DFT results

rev-vdW-DF2//r2SCAN+rVV10 predicts that the reaction GeH2(g) → GeH2* (addition to dangling bonds; the Ge atom bridges the two sites) at the two atoms of one dimer (bare Si and bare Si) on otherwise H-covered Si(001)-2×1 (2.36 nm² cell) (remark: not checked against measurements; one of the step's bonds has already formed) has an adsorption energy of the reactant before it reacts (negative values mean binding) of -1.63 eV. r2SCAN+rVV10 predicts that the reaction O-Hf(C5H5)(NMe2)2* + H2O → O-Hf(C5H5)(NMe2)(OH)* + HNMe2 (co-reactant's ligand exchange; following O-H* + HfCp(NMe2)3 → O-Hf(C5H5)(NMe2)2* + HNMe2; the grafted Hf is bonded to one O of the surface) on α-cristobalite SiO₂(101) with 4.9 Q3 silanols (single Si-OH) per nm² (1.63 nm² cell) (remark: not checked against measurements) has an adsorption energy of the reactant before it reacts (negative values mean binding) of -0.79 eV, a reaction energy after desorption of the gaseous product, relative to the separated reactants of -0.64 eV, an energy of the adsorbed products relative to the separated reactants, before desorption of -1.03 eV and an energy needed to release the adsorbed product into the gas phase of 0.39 eV.